DFT results

HSE06 hybrid DFT gives a vacant N site near the interface of Si3N4 on both polar faces of Al0.25Ga0.75N (0.8 Å into the Al0.25Ga0.75N from interface 2, the N face, (000-1), of Al0.25Ga0.75N against Si3N4, at a site bonded to 3 Ga + 1 Si) (remark: one site in one model; this method missed its lab check) a vertical level above valence band of Al0.25Ga0.75N (charge +1 to 0) of 3.74 eV, a relaxation energy after the vertical transition (charge +1 to 0) of 0.88 eV, a vertical level above valence band of Al0.25Ga0.75N (charge 0 to +1) of 1.98 eV, a relaxation energy after the vertical transition (charge 0 to +1) of 0.88 eV and a mass-weighted displacement ΔQ between the charge states (+1/0) of 3.6 amu^½ Å.
HSE06 hybrid DFT predicts that an N dangling bond (back-bonded to two Ga and one Al) near the Al2O3/Al0.25Ga0.75N(0001) interface (1.3 Å into the Al0.25Ga0.75N from interface 2, the N face, (000-1), of Al0.25Ga0.75N against Al2O3) (remark: one site in one model; this method failed its lab check on Si and SiC) has a vertical level above valence band of Al0.25Ga0.75N (charge 0 to -1) of 2.41 eV, a relaxation energy after the vertical transition (charge 0 to -1) of 0.85 eV, a vertical level above valence band of Al0.25Ga0.75N (charge -1 to 0) of 0.78 eV, a relaxation energy after the vertical transition (charge -1 to 0) of 0.78 eV and a mass-weighted displacement ΔQ between the charge states (0/-1) of 1.7 amu^½ Å.